DFT results

InGa2P3 (P3m1, #156), Si_Ga center (site 3 of 4), 1 in 12 by r2SCAN -> lattice parameter a 3.965 angstrom, lattice constant c 19.38 angstrom, mean distance between the dopant and its 4 nearest neighbours 2.300 angstrom, change in cell volume per atom 0.017 %
GaAlB2P4(010) surface (Cm, #8), 7.0 Å film by PBEsol -> electron affinity (EA) 4.82 eV